Computed values

## cubic BAs in F-43m, -0.5% biaxial strain in the (001) plane
SevenNet-l3i5 (machine-learned potential) results
E_strain: 0.407 meV/atom
average of the two in-plane principal stresses (tension taken as positive): -0.931 GPa

## ordered Sc0.75In0.25N in R-3m, +1.6% uniaxial strain along [0001]
PET-OMat-S (machine-learned potential) results
E_strain: 3.113 meV/atom
uniaxial stress σ (positive in tension): 5.290 GPa

## tricobalt tetroxide in Fd-3m, +3% biaxial strain in the (001) plane
CHGNet 0.3.0 (machine-learned potential) results
E_strain: 5.479 meV/atom
average of the two in-plane principal stresses (tension taken as positive): 2.697 GPa

## La2MnCoSi2 in P-4m2, +3.6% uniaxial strain along [110], other dimensions held
MACE-MPA-0 (machine-learned potential) results
E_strain: 9.571 meV/atom
uniaxial stress σ (positive in tension): 3.999 GPa

## Ba2TiSnO6 in P4mm, +1.5% uniaxial strain along [110]
PBEsol results
E_strain: 2.014 meV/atom
uniaxial stress σ (positive in tension): 3.295 GPa

## ordered Cd0.25Hg0.25Mg0.5Se in Pmm2, +4.5% shear strain between [010] and [100]
RPBE results
E_strain: 1.745 meV/atom
σ_shear: 0.421 GPa

## yttrium orthoaluminate in Imma, -2.25% uniaxial strain along [100], other dimensions held
PET-OMAD-S (machine-learned potential) results
E_strain: 6.198 meV/atom
uniaxial stress σ (positive in tension): -8.989 GPa

## CuSn in P6/mmm, -1.2% biaxial strain in the (0001) plane
SevenNet-0 (machine-learned potential) results
E_strain: 2.020 meV/atom
average of the two in-plane principal stresses (tension taken as positive): -1.440 GPa

## rutile-type zirconium dioxide, +3.6% biaxial strain in the (001) plane, other dimensions held
rigid-ion Morse (force field) results
E_strain: 54.05 meV/atom
average of the two in-plane principal stresses (tension taken as positive): 17.11 GPa

## strontium lanthanum gallate in I4mm, +2% uniaxial strain along [110], other dimensions held
PET-OMAD-S+D3(BJ) (machine-learned potential) results
E_strain: 3.478 meV/atom
uniaxial stress σ (positive in tension): 3.912 GPa

## reidite (ZrSiO4) in I41/a, -0.5% biaxial strain in the (001) plane
PBE results
E_strain: 0.820 meV/atom
average of the two in-plane principal stresses (tension taken as positive): -2.333 GPa

## In2Ga2P3As in R3m, -3% biaxial strain in the (0001) plane
PET-OMat-S+D3(BJ) (machine-learned potential) results
E_strain: 19.43 meV/atom
average of the two in-plane principal stresses (tension taken as positive): -4.499 GPa

## CdMgZn2Te4 in Pmm2, +4.5% uniaxial strain along [010]
PBE+D3(BJ) results
E_strain: 8.155 meV/atom
uniaxial stress σ (positive in tension): 1.754 GPa

## Ti2TaAlC2 in P6_3/mmc, -3.6% biaxial strain in the (0001) plane, other dimensions held
PET-OMat-S (machine-learned potential) results
E_strain: 50.21 meV/atom
average of the two in-plane principal stresses (tension taken as positive): -18.62 GPa

## Pb4SnSe4Te in R3m, -2.25% biaxial strain in the (0001) plane, other dimensions held
LDA results
E_strain: 11.79 meV/atom
average of the two in-plane principal stresses (tension taken as positive): -3.096 GPa

## ordered Sn0.25Si0.75O2 in C2/m, +1% uniaxial strain along [010]
PBE results
E_strain: 1.254 meV/atom
uniaxial stress σ (positive in tension): 4.483 GPa

## α-silicon nitride, -1% biaxial strain in the (0001) plane
PET-MAD-S 1.6 (machine-learned potential) results
E_strain: 3.128 meV/atom
average of the two in-plane principal stresses (tension taken as positive): -4.854 GPa

## Fe6Co5Ni in Pmmm, +1.6% uniaxial strain along [010]
MACE-MPA-0 (machine-learned potential) results
E_strain: 1.354 meV/atom
uniaxial stress σ (positive in tension): 2.277 GPa

## Hf3CN2 in P-3m1, -0.8% biaxial strain in the (0001) plane
PET-MAD-S 1.6 (machine-learned potential) results
E_strain: 2.017 meV/atom
average of the two in-plane principal stresses (tension taken as positive): -3.399 GPa

## ordered Ta1.5Nb0.5O5 in Pm, -1.6% biaxial strain in the (001) plane
LDA results
remark: doubtful
E_strain: 9.685 meV/atom

## AlIn5As6 in Cm, -1% uniaxial strain along [010]
PET-OMAD-S (machine-learned potential) results
E_strain: 0.643 meV/atom
uniaxial stress σ (positive in tension): -0.734 GPa

## Li4CuAsF3 in P6/mmm, +2.25% uniaxial strain along [0001]
PET-OMat-S (machine-learned potential) results
E_strain: 1.684 meV/atom
uniaxial stress σ (positive in tension): 1.775 GPa

## TiVO4 in Cmmm, -3% uniaxial strain along [010], other dimensions held
PBE results
remark: doubtful
E_strain: 14.14 meV/atom

## MgZn5O6 in R3, +2% biaxial strain in the (0001) plane, other dimensions held
rigid-ion Morse (force field) results
E_strain: 9.390 meV/atom
average of the two in-plane principal stresses (tension taken as positive): 6.118 GPa